Simulation summary

triclinic C4H12F4O2Se2Sn2 (space group P-1, No. 2), +2.4% strain along [100], no Poisson relaxation by r2SCAN+D3(BJ)-ATM -> theoretical E_g^dir 4.279 eV
tetragonal Zn2RuZr3 (space group I4/mmm, No. 139), I4/mmm site ordering, fraction of unlike pairs = 56% by r2SCAN+SOC (remark: doubtful: it includes the strain energy of another functional's geometry) -> total energy with respect to the P4/mmm-ordered phase 27.46 meV/atom
monoclinic Mg4CaSr3O8 (space group Pm, No. 6) by r²SCAN -> m_e* 0.39 m_0
rhombohedral CsLaSeTe (space group R3m, No. 160) by BLYP -> softest optical mode frequency at q = 0 (negative if unstable) 43.73 cm-1